Calculated properties

Within r²SCAN+rVV10 on r²SCAN geometries, the recoil ejection of HfCl3 from the surface of surface-chlorinated monoclinic HfO$_{2}$(-111), Cl coverage 2.3 terminal + 6.9 bridging per nm² (kick along the outward normal to the group HfCl3 as a whole with ligands that it shared with its neighbours, which has 4 Hf-O and 5 Cl-Hf bonds to the surface and whose Hf lies 2.16 Å below the highest atom, 1.31 nm² cell at 0 K) (remark: not checked against measurements) is found to have an energy cost of removing a neutral HfCl$_{3}$ group with both fragment and surface held rigid of 16.21 eV.

The recoil ejection of WCl from the surface of clean W(110) + 7.1 Cl/nm² (kick along the outward normal to the group WCl as a whole with ligands that it shared with its neighbours, which has 10 W-W, 1 W-Cl and 2 Cl-W bonds to the surface and whose W lies 1.93 Å below the highest atom, 0.85 nm² cell at 0 K) was studied in PBEsol on r²SCAN geometries (remark: the same calculation in r2SCAN missed its lab check on differences between elements' cohesive energies), where its energy cost of removing a neutral WCl group with both fragment and surface held rigid equals 11.81 eV.